{"compound": "KNaGdTaO5", "space_group": "P4/nmm", "system": "Cl atom occupying an O lattice site (6-fold site), substituted fraction x = 1/20", "method": "r2SCAN0", "calculated energy of the lowest unoccupied state relative to the highest occupied state [eV]": 2.805, "M_tot per cell [Bohr magnetons]": 27, "largest atomic spin magnetic moment [Bohr magnetons]": 6.972}
{"compound": "WMoSSe2Te", "space_group": "P3m1", "system": "Sb atom occupying a Se lattice site (site 2 of 4), substituted fraction x = 1/12", "method": "AK13", "calculated energy of the lowest unoccupied state relative to the highest occupied state [eV]": 0.000}
{"compound": "ScGa2AlN4", "space_group": "Cmmm", "system": "Fe atom occupying a Ga lattice site, substituted fraction x = 1/8", "method": "AM05", "remark": "doubtful: the moment doesn't fit the electron count, so bands are partly filled on this k-mesh", "calculated energy of the lowest unoccupied state relative to the highest occupied state [eV]": 0.000}
{"compound": "InGa4NAs4", "space_group": "Cm", "system": "neutral As monovacancy (site 4 of 4), calculated in a cell of 30 atoms", "method": "SOGGA", "calculated energy of the lowest unoccupied state relative to the highest occupied state [eV]": 0.000}
{"compound": "L12 Pd3Sn", "system": "Li atom occupying a Pd lattice site, substituted fraction x = 1/24", "method": "HSE06", "calculated energy of the lowest unoccupied state relative to the highest occupied state [eV]": 0.000}
{"compound": "calcium orthostannate", "space_group": "Pbam", "system": "B atom occupying a Sn lattice site, substituted fraction x = 1/4", "method": "HSE06", "calculated energy of the lowest unoccupied state relative to the highest occupied state [eV]": 2.416, "M_tot per cell [Bohr magnetons]": 1, "largest atomic spin magnetic moment [Bohr magnetons]": 0.465}
{"compound": "Cd2SeTe", "space_group": "P3m1", "method": "PBEsol+D3(BJ)", "calculated energy of the lowest unoccupied state relative to the highest occupied state [eV]": 0.105}
{"compound": "YSc4Ir5", "space_group": "P4/mmm", "system": "Hf atom occupying a Sc lattice site (8-fold site), substituted fraction x = 1/16", "method": "HSE06", "calculated energy of the lowest unoccupied state relative to the highest occupied state [eV]": 0.000}
{"compound": "nickel orthosilicate spinel", "system": "H atom occupying an O lattice site, 12.5% H doping", "method": "DSH", "calculated energy of the lowest unoccupied state relative to the highest occupied state [eV]": 2.185, "M_tot per cell [Bohr magnetons]": 7, "largest atomic spin magnetic moment [Bohr magnetons]": 1.840}
{"compound": "WMo3Se6Te2", "space_group": "Imm2", "system": "neutral Se vacancy (site 2 of 3), 24-atom cell", "method": "rev-vdW-DF2", "calculated energy of the lowest unoccupied state relative to the highest occupied state [eV]": 0.135}
{"compound": "HgZnSTe", "space_group": "P6_3mc", "method": "revTPSS", "calculated energy of the lowest unoccupied state relative to the highest occupied state [eV]": 0.000}
{"compound": "Hg2Zn2SeTe3", "space_group": "R3m", "system": "P atom occupying a Se lattice site, substituted fraction x = 1/4", "method": "LDA", "calculated energy of the lowest unoccupied state relative to the highest occupied state [eV]": 0.000}
{"compound": "HfPdSi", "space_group": "Pnma", "system": "neutral interstitial H, calculated in a cell of 24 atoms", "method": "HSE06", "calculated energy of the lowest unoccupied state relative to the highest occupied state [eV]": 0.000}
{"compound": "AgHg2TlS4", "space_group": "I-42m", "system": "Cd atom occupying an Ag lattice site, substituted fraction x = 1/4", "method": "r2SCAN", "calculated energy of the lowest unoccupied state relative to the highest occupied state [eV]": 0.000}
{"compound": "AgCuHgSnS4", "space_group": "I-4", "system": "Zn atom occupying a Cu lattice site, substituted fraction x = 1/8", "method": "PBEsol+D3(BJ)", "calculated energy of the lowest unoccupied state relative to the highest occupied state [eV]": 0.000}
{"compound": "α-copper indium diselenide", "system": "W atom occupying a Cu lattice site, 10% W doping", "method": "optB88-vdW", "calculated energy of the lowest unoccupied state relative to the highest occupied state [eV]": 0.000}
{"compound": "CaTl2O4", "space_group": "Cmcm", "system": "Ba atom occupying a Ca lattice site, substituted fraction x = 1/6", "method": "LDA", "calculated energy of the lowest unoccupied state relative to the highest occupied state [eV]": 0.048}
{"compound": "Ta3Nb3AsP5", "space_group": "Cm", "system": "neutral P vacancy (next to 2 Nb and 4 Ta), 36-atom cell", "method": "HSE06", "calculated energy of the lowest unoccupied state relative to the highest occupied state [eV]": 0.000}
{"compound": "In3Al3As4Sb2", "space_group": "Cm", "method": "LDA", "calculated energy of the lowest unoccupied state relative to the highest occupied state [eV]": 0.106}
{"compound": "InAl5N3As3", "space_group": "Cm", "method": "r2SCAN", "calculated energy of the lowest unoccupied state relative to the highest occupied state [eV]": 0.135}
{"compound": "Rb2FeSe2O6", "space_group": "R-3m", "system": "neutral Se monovacancy, calculated in a cell of 44 atoms", "method": "HSE06", "calculated energy of the lowest unoccupied state relative to the highest occupied state [eV]": 1.211, "M_tot per cell [Bohr magnetons]": 20, "largest atomic spin magnetic moment [Bohr magnetons]": 4.243}
{"compound": "chromium diarsenide", "space_group": "Pnn2", "system": "S atom occupying an As lattice site, substituted fraction x = 1/24", "method": "r2SCAN", "calculated energy of the lowest unoccupied state relative to the highest occupied state [eV]": 0.000}
{"compound": "platinum(II) sulfide", "space_group": "P4_2/m", "system": "Ag atom occupying a Pt lattice site (site 2 of 3), substituted fraction x = 1/16", "method": "PBEsol", "calculated energy of the lowest unoccupied state relative to the highest occupied state [eV]": 0.000}
{"compound": "YAgHfS4", "space_group": "Imma", "system": "Ta atom occupying a Hf lattice site, 12.5% Ta doping", "method": "HISS", "calculated energy of the lowest unoccupied state relative to the highest occupied state [eV]": 1.311, "M_tot per cell [Bohr magnetons]": 1, "largest atomic spin magnetic moment [Bohr magnetons]": 0.583}